Simulation summary

1. amorphous SiO2 with 4.1 OH/nm², reaction O-H* + HfCp2Cl2 → O-Hf(C5H5)2Cl* + HCl (HfCp2Cl2 = dichlorobis(cyclopentadienyl)hafnium) at a full inhibitor layer of (dimethylamino)trimethylsilane (bound by SiMe3(NMe2) + H* → SiC3H9* + C2H7N; 2.8 per nm²), less one molecule per cell,, in-plane cell area 1.45 nm²: rev-vdW-DF2//r2SCAN+rVV10 (remark: not checked against measurements; one patch of a glass that a learned potential made; the slab has a lower form) E_TS − E(separated reactants) 0.80 eV, E_a from the adsorbed state 1.56 eV, ΔE_TS, inhibited minus uninhibited surface, each at its best site 1.09 eV, adsorbed-product state energy with respect to the isolated reactants 0.73 eV, reaction energy including product desorption, relative to the separated reactants 1.04 eV
2. rock-salt MgO with 2 Be for Mg in 16 formula units, one quasi-random cell, (111) film at -1% biaxial strain, space group P1: LDA (remark: not checked against measurements) calculated E_g 5.00 eV